Computed values

Q: What does r2SCAN give for an O atom (bonded to 4 In; 3.58 Å from the defect) at interstitial H (charge -1; as a hydroxyl; nearest metals In at 2.5 Å, In at 2.6 Å, Ga at 2.6 Å, In at 2.6 Å and In at 2.8 Å) in amorphous mixed oxide of indium, gallium and zinc in the atomic proportions 3:2:1 (remark: such values missed their lab check; a learned potential made the glass; it may ionize in a larger cell; metals trap two of the electrons, and in HSE06 such forms are almost never as stable as charge +1)?
A: The ¹⁷O quadrupole coupling constant (C_Q) is -2.86 MHz and the electric-field-gradient (EFG) asymmetry η is 0.77.

Q: What does HSE06 on r²SCAN geometries give for an O atom (bonded to 3 In and 1 Ga; 3.12 Å from the defect) at interstitial H (charge +1; as a hydroxyl; nearest metals In at 2.5 Å, In at 2.6 Å, Ga at 2.6 Å, In at 3.0 Å and In at 3.3 Å) in amorphous InGaO_x (In/Ga = 2/1) (remark: such values missed their lab check; a learned potential made the glass)?
A: The ¹⁷O quadrupole coupling constant (C_Q) is -1.88 MHz.

Task: estimate the r2SCAN result for an O atom (bonded to 3 Ga at 1.86 to 1.94 Å) in amorphous GaZnO_x (Ga/Zn = 5/1) (defect-free, melt-quenched sample 3) (remark: such values missed their lab check; a learned potential made the glass; the sign means little, as η is near 1).
Answer: ¹⁷O quadrupole coupling constant (C_Q) 5.12 MHz and electric-field-gradient (EFG) asymmetry η 1

Q: What does r2SCAN give for an O atom (bonded to 1 In, 1 Ga and 1 Zn; 1.98 Å from the defect) at interstitial H (charge -1; as a hydroxyl; nearest metals Ga at 2.4 Å, Ga at 2.6 Å, Zn at 2.7 Å, Ga at 2.8 Å and In at 3.0 Å) in amorphous mixed oxide of indium, gallium and zinc in the atomic proportions 1:4:1 (remark: such values missed their lab check; a learned potential made the glass; it may ionize in a larger cell; metals trap two of the electrons, and in HSE06 such forms are almost never as stable as charge +1)?
A: The ¹⁷O quadrupole coupling constant (C_Q) is 4.05 MHz and the electric-field-gradient (EFG) asymmetry η is 0.44.

Q: What does r2SCAN give for an O atom (bonded to 2 Ga and 1 Zn; 2.57 Å from the defect) at an O vacancy holding one H (charge +1; as H on metal; the missing O was bonded to 1 Ga and 3 Zn; nearest metals Zn at 1.9 Å, Zn at 1.9 Å, Ga at 2.0 Å, Zn at 2.4 Å and Zn at 3.7 Å) in amorphous GaZnO_x (Ga/Zn = 1/1) (remark: such values missed their lab check; a learned potential made the glass)?
A: The ¹⁷O quadrupole coupling constant (C_Q) is 4.91 MHz and the electric-field-gradient (EFG) asymmetry η is 0.42.